HSE run on ScPt5S (P4/mmm) finished: formation energy per atom = -0.71 eV/atom
HSE run on trigonal Au2In2MgSr (P-3m1) finished: formation energy per atom = -0.54 eV/atom